LDA run on NaH3O2 (Pbca), neutral Va_H defect (site 3 of 3), 48 atoms/cell finished: net spin moment of the cell = 1.002 μB
MACE-MPA-0 (machine-learned potential) run on GaAl2Te3 (C2/m), Si_Al defect (next to 1 Al and 3 Te), on 1 of 12 sublattice sites (remark: doubtful: it includes the strain energy of another functional's geometry) finished: substitution energy = 0.8 eV
PBEsol run on Y2TeSe (P4mm), I_Te defect, on 1 of 8 sublattice sites finished: substitution energy = 0.9 eV
HSE06 run on Pd3Te2 (Cmcm) finished: computed band gap = 0.0 eV
SevenNet-0 (machine-learned potential) run on CaLa2O4 (Fd-3m), N_O defect, on 1 of 32 sublattice sites finished: substitution energy = 5.0 eV
LDA run on Ti3Te (Pm-3m), (111) surface, 14.1 Å film finished: work function = 3.7 eV
r²SCAN+rVV10 run on SrCo2Ga5(100) slab (Immm), 5.9 Å slab finished: density of states within about 0.2 eV of the Fermi level = 0.521 states/eV per atom
r2SCAN run on Co3Pt3Cu (R3m), Fe_Co defect (site 1 of 3), 8.33% Fe doping finished: lattice constant a = 2.665 Å, lattice constant c = 45.56 Å, mean distance from the doped site to its 12 nearest neighbours = 2.631 Å, change in volume per atom = 0.207 %
HSE06 run on Sc4Pt2AgCu (R-3m), neutral Va_Sc defect (next to 3 Ag, 1 Cu, 4 Pt and 6 Sc), 32-atom simulation cell, with respect to the elemental phases (remark: doubtful: it includes the strain energy of another functional's geometry) finished: defect formation energy = 2.3 eV
TM run on Mg2CdTeO6 (R3), neutral Va_Mg defect (site 2 of 2), 40 atoms/cell finished: net spin moment of the cell = 2 μB, largest spin moment on one atom = 0.152 μB
HSE06 run on CaNi4O8 (R-3m), S substituting for Ni (site 1 of 2), 1 in 8 finished: net spin moment of the cell = 5.979 μB, largest spin moment on one atom = 1.733 μB
PBEsol run on CaAg5F8 (I-4), O_F defect (2-fold site), on 1 of 16 sublattice sites finished: density of states within about 0.4 eV of the Fermi level = 0.378 states/eV per atom